Calculated properties

r2SCAN+rVV10 run on monoclinic Pa2Pb3Se8 (C2/m, monoclinic) finished: n(Se 4p) per atom summed over filled states = 4.4, centroid of the occupied Se 4p PDOS (E_VBM = 0) = -2.06 eV
r²SCAN run on monoclinic BiLaO3 (C2/c, monoclinic) finished: n(Bi 6p) per atom summed over filled states = 1.5, centroid of the occupied Bi 6p PDOS (E_VBM = 0) = -2.55 eV, n(O 2p) per atom summed over filled states = 4.9, centroid of the occupied O 2p PDOS (E_VBM = 0) = -1.42 eV
r²SCAN run on LaIr2P (P6222) finished: n(P 3p) per atom summed over filled states = 3.4, phosphorus 3p band centre (filled states only, Fermi level at zero) = -5.12 eV
r²SCAN run on Ba2Pd4In3Sb (P-4m2) finished: n(In 5p) per atom summed over filled states = 2.1, indium 5p band centre (filled states only, Fermi level at zero) = -2.36 eV, n(Sb 5s) per atom summed over filled states = 1.6, antimony 5s band centre (filled states only, Fermi level at zero) = -9.51 eV, n(Sb 5p) per atom summed over filled states = 3.6, antimony 5p band centre (filled states only, Fermi level at zero) = -2.99 eV
r2SCAN+rVV10 run on Cs3Pr2DyS6 (C2/m) finished: n(Cs 5p) per atom summed over filled states = 6.0, centroid of the occupied Cs 5p PDOS (E_VBM = 0) = -7.82 eV, n(Pr 5d) per atom summed over filled states = 1.8, n(Dy 5d) per atom summed over filled states = 1.7, n(S 3p) per atom summed over filled states = 4.9, centroid of the occupied S 3p PDOS (E_VBM = 0) = -1.21 eV
r²SCAN run on tetragonal Sn4PtRh (P4/mmm, tetragonal) finished: n(Sn 5p) per atom summed over filled states = 2.5, tin 5p band centre (filled states only, Fermi level at zero) = -3.86 eV
r2SCAN+rVV10 run on triclinic C12H26Br2CaN6O8 (P-1, triclinic) finished: n(C 2p) per atom summed over filled states = 2.6, centroid of the occupied C 2p PDOS (E_VBM = 0) = -5.46 eV, n(O 2p) per atom summed over filled states = 4.9, centroid of the occupied O 2p PDOS (E_VBM = 0) = -4.02 eV, n(N 2p) per atom summed over filled states = 3.7, centroid of the occupied N 2p PDOS (E_VBM = 0) = -5.87 eV
r²SCAN run on tetragonal ZnPt4Mg2Si3 (P-4m2, tetragonal) finished: n(Pt 5d) per atom summed over filled states = 9.1, platinum 5d band centre (filled states only, Fermi level at zero) = -4.63 eV, n(Zn 3d) per atom summed over filled states = 10, zinc 3d band centre (filled states only, Fermi level at zero) = -7.79 eV, n(Si 3p) per atom summed over filled states = 3.2, silicon 3p band centre (filled states only, Fermi level at zero) = -4.61 eV
r²SCAN run on trigonal GaCr8Ta3 (P3m1, trigonal) finished: n(Ga 4p) per atom summed over filled states = 2.5, gallium 4p band centre (filled states only, Fermi level at zero) = -3.45 eV
r²SCAN run on tetragonal Ga3Ir4NiY2 (P-4m2, tetragonal) finished: n(Y 4d) per atom summed over filled states = 1.9, yttrium 4d band centre (filled states only, Fermi level at zero) = -2.80 eV, n(Ni 3d) per atom summed over filled states = 8.7, nickel 3d band centre (filled states only, Fermi level at zero) = -1.92 eV, n(Ir 5d) per atom summed over filled states = 8.1, iridium 5d band centre (filled states only, Fermi level at zero) = -2.65 eV
r²SCAN run on triclinic K2ZnN4H8 (P-1, triclinic) finished: n(H 1s) per atom summed over filled states = 0.4, centroid of the occupied H 1s PDOS (E_VBM = 0) = -6.07 eV
r²SCAN run on V2NiGe (P21/m) finished: n(V 3d) per atom summed over filled states = 4.0, vanadium 3d band centre (filled states only, Fermi level at zero) = -1.77 eV, n(Ni 3d) per atom summed over filled states = 8.8, nickel 3d band centre (filled states only, Fermi level at zero) = -2.35 eV, n(Ge 4s) per atom summed over filled states = 1.4, germanium 4s band centre (filled states only, Fermi level at zero) = -9.78 eV
r²SCAN run on Tl2VSe2F (P21/m) finished: n(Tl 6s) per atom summed over filled states = 1.7, centroid of the occupied Tl 6s PDOS (E_VBM = 0) = -5.12 eV, n(Tl 6p) per atom summed over filled states = 0.7, centroid of the occupied Tl 6p PDOS (E_VBM = 0) = -4.41 eV, n(V 3d) per atom summed over filled states = 3.6, centroid of the occupied V 3d PDOS (E_VBM = 0) = -1.55 eV
r2SCAN+rVV10 run on C6H5O7PSSn2 (P-1) finished: n(C 2p) per atom summed over filled states = 2.9, centroid of the occupied C 2p PDOS (E_VBM = 0) = -4.63 eV, n(P 3p) per atom summed over filled states = 1.3, centroid of the occupied P 3p PDOS (E_VBM = 0) = -6.05 eV, n(O 2p) per atom summed over filled states = 4.9, centroid of the occupied O 2p PDOS (E_VBM = 0) = -3.71 eV
r2SCAN+U run on triclinic K2Co(H2P2O7)2·2H2O (P-1, triclinic) finished: n(K 3p) per atom summed over filled states = 6.0, centroid of the occupied K 3p PDOS (E_VBM = 0) = -11.84 eV, n(Co 3d) per atom summed over filled states = 7.2, centroid of the occupied Co 3d PDOS (E_VBM = 0) = -1.98 eV, n(H 1s) per atom summed over filled states = 0.4, centroid of the occupied H 1s PDOS (E_VBM = 0) = -7.94 eV
r²SCAN run on orthorhombic Al8Fe2Eu (Pbam, orthorhombic) finished: n(Al 3p) per atom summed over filled states = 2.1, aluminum 3p band centre (filled states only, Fermi level at zero) = -3.61 eV